formula & symmetry & system & method & remark & result \\
\hline
TaC & Fm-3m & freestanding [110]-oriented nanowire, 0.79 nm in diameter,, 14 atoms per unit cell, composition Ta7C7, competing magnetic state with local moments up to 0.38 μ_B summing to 0.93 μ_B & DFT-r2SCAN & magnetic here, unlike the bulk, perhaps spuriously; functionals differ widely on its moments & energy per 14-atom cell relative to the spin state with moments of up to 0.38 μB summing to 0.79 μB -0.009 eV \\
trigonal YOF & - & Sc incorporated on the Y sublattice & DD-RSH-CAM & this charge state isn't settled & Sc–O nearest-neighbour bond length for charge -2 2.01 Å; displacement of Sc from the lattice site in charge state -2 0.17 Å; Sc–O nearest-neighbour bond length for charge -3 2.02 Å; displacement of Sc from the lattice site in charge state -3 0.17 Å; Sc–O nearest-neighbour bond length for charge -4 2.02 Å; displacement of Sc from the lattice site in charge state -4 0.15 Å \\